compound  space group  system  theory  result
Au₅Rh₃Ta₄  #8  -  DFT (PBEsol)  density of states within about 0.4 eV of the Fermi level 0.707 states/eV per atom; shear modulus (Hill average) 66.45 GPa; Young's modulus (Hill average) 181.6 GPa; highest zone-centre vibration of the computed cell 199.1 cm⁻¹; energy of mixing from TaRh2 and TaAu2 in the Cmcm structure 20.04 meV/atom; Poisson's ratio (Hill average) 0.366
AsS  C2/m  -  rVV10  density of states within about 0.4 eV of the Fermi level 0.128 states/eV per atom
Al₂AgCuTa₂  #12  -  HSEsol  density of states within about 0.4 eV of the Fermi level 0.392 states/eV per atom; energy of mixing from TaCuAl and TaAgAl in the Imma structure 5.068 meV/atom
SnWTa₂S₈  #156  -  vdW-DF3-opt2  density of states within about 0.4 eV of the Fermi level 0.389 states/eV per atom
cobalt digermanide  #64  (100)-plane biaxial strain: +3%  MN12-SX  density of states within about 0.4 eV of the Fermi level 0.309 states/eV per atom
Ag₄PdNiY₆  #12  -  LDA (VWN)  density of states within about 0.4 eV of the Fermi level 0.745 states/eV per atom
Pt₄Si₃Ge  #6  -  r2SCAN meta-GGA  density of states within about 0.4 eV of the Fermi level 0.236 states/eV per atom; highest zone-centre vibration of the computed cell 402.1 cm⁻¹; energy of mixing from PtSi and PtGe in the Pnma structure 4.154 meV/atom
MgCoHf₄  #123  -  optPBE-vdW  density of states within about 0.4 eV of the Fermi level 0.746 states/eV per atom; spin polarisation near the Fermi level -3.85 %; largest spin moment on one atom 0.629 μB
YZnMgSi₂  #47  -  DFT (PBEsol)  density of states within about 0.4 eV of the Fermi level 0.328 states/eV per atom; highest zone-centre vibration of the computed cell 457.7 cm⁻¹
Nb₆CN₅  #164  -  DFT (PBEsol)  density of states within about 0.4 eV of the Fermi level 0.445 states/eV per atom; shear modulus (Hill average) 160.4 GPa; Young's modulus (Hill average) 413.2 GPa; elastic constant C11 533.1 GPa; elastic constant C12 193.8 GPa; elastic constant C13 250.3 GPa
BiZr₂Ti₂Sb  #63  -  HSE06 hybrid DFT  density of states within about 0.4 eV of the Fermi level 0.656 states/eV per atom; highest zone-centre vibration of the computed cell 271.2 cm⁻¹
HgZrSc₄  #123  -  r2SCAN meta-GGA  density of states within about 0.4 eV of the Fermi level 1.324 states/eV per atom; highest zone-centre vibration of the computed cell 219.4 cm⁻¹
PdNi₃Nb₄Hf₄  #107  -  DFT (PBEsol)  density of states within about 0.4 eV of the Fermi level 0.818 states/eV per atom; energy of mixing from HfNbPd and HfNbNi in the P4/nmm structure 9.362 meV/atom
MoVTa₁₀  #12  -  r2SCAN+rVV10  density of states within about 0.4 eV of the Fermi level 1.198 states/eV per atom
Y₃La  #221  -  DFT-LDA  density of states within about 0.4 eV of the Fermi level 1.446 states/eV per atom; energy of mixing from La and Y in the Fm-3m structure 18.02 meV/atom
V₂CAsP  #10  -  rVV10  density of states within about 0.4 eV of the Fermi level 0.515 states/eV per atom; highest zone-centre vibration of the computed cell 631.8 cm⁻¹